vdW-DF-cx run on Y3NiIn5(10-10) surface [P-62m, No. 189], 6.4-Å-thick slab (remark: doubtful: it includes the strain energy of another functional's geometry) finished: surface energy per unit area = 1.3 J m⁻²
PBEsol run on VNiGa(110) surface [I4mm, No. 107], 3.8-Å-thick slab finished: surface energy per unit area = 2.0 J m⁻²
WC run on Sc4AsS3(100) surface [I4/mmm, No. 139], 7.8-Å-thick slab (remark: doubtful: it includes the strain energy of another functional's geometry) finished: surface energy per unit area = 0.7 J m⁻²
PET-OMat-S (machine-learned potential) run on Cs2VF4 [I4/mmm], (100) surface, 4.2 Å film (remark: not the ground state) finished: surface energy per unit area = 0.3 J m⁻²
PBEsol run on LaPtInGa2(100) surface [P4/nmm, No. 129], 8.8-Å-thick slab finished: surface energy per unit area = 1.1 J m⁻²
GAM run on Sc3GaO [Cmcm], (110) surface, 12.7 Å film (remark: doubtful: it includes the strain energy of another functional's geometry) finished: surface energy per unit area = 1.6 J m⁻²
r²SCAN run on Zr8N2O3(110) surface [C2/m, No. 12], 11.0-Å-thick slab finished: surface energy per unit area = 2.1 J m⁻²
MEAM (force field) run on CrNi4 [I4/m], (101) surface, 8.7 Å film finished: surface energy per unit area = 2.1 J m⁻²
HSEsol run on cobalt arsenic sulfide(010) surface [Pca21, No. 29], 5.5-Å-thick slab (remark: doubtful: it includes the strain energy of another functional's geometry) finished: surface energy per unit area = 1.5 J m⁻²
vdW-DF-C09 run on IrNiSn4(101) surface [P4/mmm, No. 123], 7.2-Å-thick slab (remark: doubtful: it includes the strain energy of another functional's geometry) finished: surface energy per unit area = 1.0 J m⁻²
EAM (force field) run on CoAgAl2(110) surface [Fm-3m, No. 225], 4.2-Å-thick slab finished: surface energy per unit area = 1.0 J m⁻²
r²SCAN+SOC run on Cu2HgGeS3Se(010) surface [Cm, No. 8], 7.8-Å-thick slab (remark: doubtful: it includes the strain energy of another functional's geometry) finished: surface energy per unit area = 0.5 J m⁻²
r²SCAN+SOC run on Nb2Cu(001) surface [P4/nmm, No. 129], 9.0-Å-thick slab (remark: doubtful: it includes the strain energy of another functional's geometry) finished: surface energy per unit area = 3.0 J m⁻²
PBEsol run on Hf2PtSi2(100) surface [P4/mbm, No. 127], 12.6-Å-thick slab finished: surface energy per unit area = 2.2 J m⁻²
vdW-DF3-opt1 run on La2PdGe2 [C2/m], (010) surface, 4.4 Å film (remark: doubtful: it includes the strain energy of another functional's geometry) finished: surface energy per unit area = 1.2 J m⁻²
LDA run on ordered Ga0.4Al0.6As0.8Sb0.2(010) surface [Imm2, No. 44], 8.2-Å-thick slab (remark: doubtful: it includes the strain energy of another functional's geometry) finished: surface energy per unit area = 0.8 J m⁻²
PBEsol run on Y3C2(11-20) surface [R-3m, No. 166], 7.2-Å-thick slab finished: surface energy per unit area = 1.5 J m⁻²
HSE06 run on Ca2AuBi(110) surface [Fm-3m, No. 225], 7.9-Å-thick slab (remark: doubtful: it includes the strain energy of another functional's geometry) finished: surface energy per unit area = 0.6 J m⁻²
PBEsol run on Sc2AlN3(100) surface [P21/m, No. 11], 5.3-Å-thick slab finished: surface energy per unit area = 3.6 J m⁻²
HSEsol run on Sc6Au5Ag(010) surface [Cmmm, No. 65], 21.5-Å-thick slab (remark: doubtful: it includes the strain energy of another functional's geometry) finished: surface energy per unit area = 1.3 J m⁻²
PBEsol run on Rh2Co5Ni [R3m], (11-20) surface, 6.4 Å film finished: surface energy per unit area = 2.6 J m⁻²
AM05 run on SrPd2Si2(100) surface [I4/mmm, No. 139], 10.7-Å-thick slab (remark: doubtful: it includes the strain energy of another functional's geometry) finished: surface energy per unit area = 1.2 J m⁻²
r²SCAN run on ordered InP0.5Sb0.5(001) surface [P21/m, No. 11], 10.8-Å-thick slab finished: surface energy per unit area = 0.2 J m⁻²
r²SCAN+rVV10 run on Ti2Ru3Ni2Al3(110) surface [P4mm, No. 99], 4.3-Å-thick slab (remark: doubtful: it includes the strain energy of another functional's geometry) finished: surface energy per unit area = 2.5 J m⁻²